Sc in place of Al paired with Sc in place of Al at the 180° domain wall on (21-30) in wurtzite AlN, an IDB* with a kink every 2½ cells, whose step moves those kinks, charge 0, defect at (0.333, 0.667, 0) and (-0.667, -0.333, 0) of the non-polar parent's cell, one defect per 123 Å² of wall by r2SCAN+rVV10 -> distance from Sc to its nearest bonded neighbor at the lowest-energy domain-wall site 2.01 angstrom, Bader charge on Sc at the lowest-energy domain-wall site 1.87 e, minimum bond length at Sc in the domain where the defect is lowest in energy 2.01 angstrom, net Bader charge of Sc in the lower-energy domain 1.87 e
Sc_Hf–V_O pair at the 180° domain wall lying in the (010) plane of the polar o-phase (Pca2₁) of Hf0.5Zr0.5O2, with the tetragonal pattern reversed and the polar layers in register, which is locally Pbca, cations ordered in planes that alternate along c, charge +1, defect at (0, 0, 0) and (0.25, -0.25, 0.25) of the non-polar parent's cell, 3-fold O site, one defect per 53 Å² of wall by r2SCAN+rVV10 -> distance from Sc to its nearest bonded neighbor at the lowest-energy domain-wall site 2.00 angstrom, Bader charge on Sc at the lowest-energy domain-wall site 2.11 e, minimum bond length at Sc in the domain where the defect is lowest in energy 2.00 angstrom, net Bader charge of Sc in the lower-energy domain 2.11 e